Within HSE, the Ca_Al–V_N pair in wurtzite aluminum nitride (P63mc) (lowest-energy configuration for each charge state) (remark: not checked against measurements) is found to have a (+1/0) charge transition level above the VBM at -1.5% hydrostatic volume change of 1.691 eV, a (+1/0) charge transition level above the VBM at +1.5% hydrostatic volume change of 1.790 eV, a Fermi level above EV at which the stable charge state changes between +1 and 0, with -2% biaxial strain in the (001) plane of 1.776 eV, a Fermi level above EV at which the stable charge state changes between +1 and 0, with +2% biaxial strain in the (001) plane of 1.708 eV, a thermodynamic transition level (+1/0) relative to the valence band maximum, uniaxial stress along [100] giving -1% strain, energetically preferred orientation of 1.743 eV and a thermodynamic transition level (+1/0) relative to the valence band maximum, uniaxial stress along [100] giving +1% strain, energetically preferred orientation of 1.728 eV.

the reaction Hf(N(CH3)2)3(NH2)* + H* → Hf(N(CH3)2)2(NH2)* + HN(CH3)2* on Hf/N-terminated HfN(100) was studied in harmonic transition-state theory on rev-vdW-DF2 (remark: this method missed its lab check on barriers; a much lower path may exist), where its log10 of the forward rate coefficient in s⁻¹ per surface site at 200 °C, for unit coverages of the reactants equals -11.6, its log10 of the forward rate coefficient in s⁻¹ per surface site at 300 °C, for unit coverages of the reactants equals -7.2, its log10 of the forward rate coefficient in s⁻¹ per surface site at 400 °C, for unit coverages of the reactants equals -4.2 and its log10 of the reverse rate coefficient in s⁻¹ per surface site at 300 °C, for unit coverages of the reacting species equals 3.7.

Within r²SCAN molecular dynamics, the recoil ejection of HfF from the surface of hydroxylated monoclinic HfO2(001), with 7.6 bridging OH per nm², then modified (added HF: 5.7 per nm²) (outward normal kick, whole HfF moiety, anchored by 5 Hf-O and 1 Hf-F bonds, Hf 1.93 Å below the highest atom, 1.06 nm² cell, 0 K) (remark: not checked against measurements; may be off, as the trajectory didn't conserve energy well; it passes close to another atom; the threshold for a recoil of one of its atoms alone could be quite different) is found to have an Eth (Hf ejected as HfF2(OH)2(OH2)) of 12.7 eV.

substitutional Hf at the Si site 1.9 Å below the Co/Si-terminated CoSi2(110) surface was studied in BEEF-vdW on rescaled rev-vdW-DF2 geometries (remark: the same calculation in rev-vdW-DF2 missed its lab check on pure metals), where its substitution energy of Hf for Si relative to bulk Hf and bulk Si equals 0.20 eV and its segregation energy E_seg with respect to the same type of site at a depth of 3.8 Å (negative if this site is favoured) equals -0.15 eV.

gaseous RhBr(CO)2 (name: bromodicarbonylrhodium) was studied in G0W0@ωB97X-D3(BJ)//ωB97X-D3(BJ) (remark: not checked against measurements), where its ionization energy of occupied level 7, counted from the highest, degenerate levels grouped equals 12.1 eV, its ionization energy of occupied level 8, counted from the highest, degenerate levels grouped equals 16.8 eV, its ionization energy of occupied level 9, counted from the highest, degenerate levels grouped equals 16.9 eV, its ionization energy of occupied level 10, counted from the highest, degenerate levels grouped equals 17.0 eV, its ionization energy of occupied level 11, counted from the highest, degenerate levels grouped equals 17.4 eV and its ionization energy of occupied level 12, counted from the highest, degenerate levels grouped equals 20.0 eV.

Substitutional Si on the In site at the In core of the undissociated 60° dislocation in indium(III) phosphide (F-43m) (Burgers vector 1/2⟨110⟩, line along ⟨110⟩, glide plane (111), core structure: glide set, with a 5/7 ring and a single period, one defect per 16.7 Å of line) was studied in dielectric-dependent r²SCAN hybrid on r²SCAN geometries (remark: the same calculation in r2SCAN missed its lab check in Si; includes the potential of a charged line, which depends on the cell), where its segregation energy to the dislocation for charge state +1, sign chosen so that positive means attraction equals 0.64 eV.

Within DD-PBE0 on HSE06 geometries, Be_C in carbon (Fd-3m) (charge +1, spin 3/2, about Td symmetry, nucleus: Be with 4 C at 1.69 to 1.70 Å, part of the defect and with the most spin) is found to have an isotropic hyperfine coupling constant for ⁹Be of 2.28 MHz, a ⁹Be anisotropic hyperfine parameter b (A∥ = a + 2b) of 0.00 MHz, a beryllium-9 nuclear quadrupole coupling constant (NQCC) of 0.00 MHz and a net unpaired spin inside the atomic Voronoi polyhedron of 0.311 electrons.

An O atom (bonded to 3 In; 3.00 Å from the defect) at an O vacancy holding one H (charge +1; as H on metal; the missing O was bonded to 2 In and 1 Ga; nearest metals In at 2.0 Å, Ga at 2.0 Å, In at 2.1 Å, Ga at 3.2 Å and Zn at 3.6 Å) in amorphous In-Ga-Zn-O (In:Ga:Zn = 2:1:2) was studied in HSE06 on r²SCAN geometries (remark: such values missed their lab check; a learned potential made the glass; includes a lasting rearrangement of the glass), where its ¹⁷O quadrupolar coupling constant C_Q equals 4.22 MHz.

Within harmonic transition-state theory on RPBE//rev-vdW-DF2, the bond-breaking step that turns adsorbed Al(C2H5)2Cl into adsorbed Al(C2H5)2 plus chlorine adatom on Al/Ru-terminated RuAl(110) is found to have a log10 of the forward rate coefficient in s⁻¹ at 200 °C of 10.9, a log10 of the forward rate coefficient in s⁻¹ at 300 °C of 11.3, a log10 of the forward rate coefficient in s⁻¹ at 400 °C of 11.6, a log10 of the reverse rate coefficient in s⁻¹ per surface site at 300 °C, for unit coverages of the reacting species of 10.2 and a log10 of the reactive sticking coefficient at 300 °C of -1.2.

Within LAK on r²SCAN geometries, a Ga atom (neighbours O at 1.88, 1.90, 1.98, 1.99 and 2.08 Å; nearest metal Ga at 2.95 Å; 2.54 Å from the defect) at interstitial H (charge +1; as a hydroxyl; nearest metals Ga at 2.5 Å, Ga at 2.5 Å, Ga at 3.3 Å, Zn at 3.4 Å and Ga at 3.5 Å) in amorphous In-Ga-Zn-O (In:Ga:Zn = 1:3:2) (remark: such values missed their lab check; a learned potential made the glass) is found to have a ⁷¹Ga QCC (C_Q) of -13.2 MHz and an asymmetry parameter η of the electric field gradient tensor of 0.61.

Within r²SCAN, an O atom (bonded to 1 In and 3 Zn; 2.74 Å from the defect) at an O vacancy with one H 4.2 Å away (charge -1; as H on metal; the missing O was bonded to 2 In and 2 Zn; the metals nearest to the vacant site are In at 1.6 Å, Zn at 2.0 Å, Zn at 2.5 Å, In at 3.1 Å and Zn at 3.3 Å) in amorphous InZnO_x (In/Zn = 1/2) (remark: such values missed their lab check; a learned potential made the glass; it may ionize in a larger cell; metals trap two of the electrons, and in HSE06 such forms are almost never as stable as charge +1) is found to have a ¹⁷O quadrupolar coupling constant C_Q of -1.76 MHz and an asymmetry parameter η of the electric field gradient tensor of 0.71.

the reaction CH3N(CH3)CHCH2* → N(CH3)2* + CH2CH* on Al-terminated NiAl(100) was studied in rev-vdW-DF2 (remark: this method missed its lab check), where its activation energy from the adsorbed reactant equals 1.00 eV and its ETS − E(gas-phase reactant) equals -1.42 eV.

Within harmonic transition-state theory on RPBE//rev-vdW-DF2, the reaction Cu(Me-amd)* → Cu(CH3NC(CH3)NCH2)* + H* on Al-terminated θ-CuAl2(001) precovered with 2.2 Me-amd per nm² (1.83 nm² cell, Me-amd: N,N'-dimethylacetamidinate) (remark: the surface itself rearranges; it may split as it lands; the layer has a lower arrangement that the search missed; the layer rearranges into a higher form than its reference, and a lower one may exist; may be too fast, as any rise to the separated fragments isn't counted) is found to have a log10 of the forward rate coefficient in s⁻¹ at 200 °C of -1.7, a log10 of the forward rate coefficient in s⁻¹ at 300 °C of 0.9 and a log10 of the forward rate coefficient in s⁻¹ at 400 °C of 2.7.

the reaction Co(iPr-amd)* + O* → Co* + CH3CH(CH3)NC(CH3)(O)NCH(CH3)CH3* on Co(0001) (iPr-amd: N,N'-diisopropylacetamidinate) was studied in r²SCAN+rVV10//rev-vdW-DF2 (remark: the same calculation in rev-vdW-DF2 missed its lab check; its magnetic state may differ from rev-vdW-DF2's; the path's real top is probably higher; only an estimate, as no saddle converged), where its E_act vs. separately adsorbed reactants equals 1.94 eV.

Within r²SCAN molecular dynamics, the recoil ejection of GeF from the surface of clean Ge(100)-p(2×2) buckled-dimer surface after addition of 12.5 F atoms per nm² (collective outward surface-normal recoil of 5.754 eV on GeF, 2 Ge-Ge and 2 Ge-F substrate bonds, Ge 1.73 Å below the highest atom, 1.28 nm² cell, 0 K, one trajectory) is found to have a spin magnetic moment within the atom-centered spheres of the GeF at 147.75 fs into the trajectory of 0.16 μ_B and a spin magnetic moment within the atom-centered spheres of the GeF at 177.17 fs into the trajectory of 0.20 μ_B.

Within PBE0-D3(BJ)//ωB97X-D3(BJ), the gas-phase dissociative ionization e⁻ + Co(EtCp)(OH) → Co(EtCp)⁺ + OH + 2 e⁻ (remark: not checked against measurements) is found to have a 0 K thermochemical limit for the reaction of 10.60 eV.

Within r²SCAN+rVV10, the etch step (*O)3Si(NH2) + HCl(g) → (*O)3SiCl + NH3(g) (HCl replacing NH2) on α-SiO2 (cristobalite) (101) functionalized with 4.9 NH2 groups per nm² (periodic slab with a lateral area of 1.63 nm²) (remark: the surface is metastable, as it has a lower form) is found to have a calculated HOMO–LUMO gap of the thin slab before the step, including surface states of 5.43 eV and a calculated electronic band gap of the thin slab model at the end of the step, including surface states, with any evolved gas removed of 5.22 eV.

Within DD-PBE0 on HSE06 geometries, Rh on Si's site in beta-Si3N4 (P63/m) (charge -1, spin 1, about C1 symmetry, nucleus: Si with 4 N at 1.66 to 1.75 Å, 3.07 Å from the atom with the most spin) (remark: the isotropic part lacks core polarization) is found to have an isotropic ²⁹Si hyperfine parameter A_iso of -7.92 MHz and a ²⁹Si anisotropic hyperfine parameter b (with A∥ = a + 2b) of -0.72 MHz.

Within RPBE ΔSCF on r²SCAN+rVV10 geometries, a Cl atom (bonded to Mo, and to 2 Rh of the surface; one of 2 alike) of intact adsorbed MoCl5 on adsorbate-free Rh(111) (adsorbed at an areal density of 1.01/nm²) (remark: its lab check passed, but had no case like this; includes a rearrangement of the slab) is found to have a Cl 2p3/2 binding energy (referenced to the Fermi level, calibrated to one measured line) of 198.66 eV.

the aqueous cleavage of the Si-O bond of Si(OSiH3)3-OH (a cluster model of SiO2) by H3PO4 with H3O⁺ (3 further explicit waters, etchant at 1 mol/L, its parts already together, associative path) was studied in PBE0-D3(BJ)/SMD//B3LYP-D4 (remark: this method missed its lab check), where its ΔG‡(25 °C, largest rise from reactants or any earlier minimum) equals 68.1 kJ/mol and its lg(k/s⁻¹) per bond from Eyring theory at 25 °C and c(preassociated etchant) = 1 mol/L equals 0.9.

An O atom (bonded to 1 In and 3 Zn at 1.92 to 2.10 Å) in amorphous In-Ga-Zn oxide (In:Ga:Zn = 1:3:6) (defect-free, quenched sample 6) was studied in r²SCAN with semicore states (remark: such values missed their lab check; a learned potential made the glass), where its ¹⁷O quadrupolar coupling constant C_Q equals 2.78 MHz.

An O atom (bonded to 2 Ga and 1 Zn; 2.75 Å from the defect) at interstitial H (charge +1; as a hydroxyl; nearest metals Zn at 2.3 Å, Ga at 2.6 Å, Ga at 2.6 Å, Zn at 2.6 Å and Zn at 2.7 Å) in amorphous GaZnO_x (Ga/Zn = 1/1) was studied in r²SCAN (remark: such values missed their lab check; a learned potential made the glass), where its ¹⁷O quadrupolar coupling constant C_Q equals 3.83 MHz and its asymmetry parameter η of the electric field gradient tensor equals 0.40.

Within RPBE//rev-vdW-DF2, MoOCl3* dissociation to MoOCl2* + Cl* on NH/Mo(110) with 10.7 NH species/nm² (simulation cell of 1.12 nm² in the surface plane) (remark: the layer rearranges into a higher form than its reference, and a lower one may exist; it may split as it lands) is found to have an activation energy from the adsorbed reactant of 0.27 eV.

Be-doped ZnO (P63mc, 1.39% of Zn sites substituted, 5.9×10²⁰ cm⁻³) (non-SOC calculation, ordered array of neutral impurities, host at its undoped r2SCAN lattice constants) was studied in LAK on r²SCAN geometries (remark: the same calculation in HSE06 missed its lab check), where its calculated shift in bandgap energy from the undoped to the doped crystal (host-like band edges) equals 0.030 eV.